Within r²SCAN, CoIn2 intermetallic (space group Fddd, No. 70) (uniaxial strain ε = +0.75% along [001]) is found to have a total energy per atom referenced to zero strain of 0.427 meV atom⁻¹ and a tension-positive uniaxial stress of 1.103 GPa.
Cu3Au-type Mn3Ge ((111) in-plane biaxial strain of +0.8%) was studied in PET-OMat-S (machine-learned potential), where its total energy per atom referenced to zero strain equals 1.764 meV atom⁻¹ and its average in-plane stress (tensile positive) equals 2.868 GPa.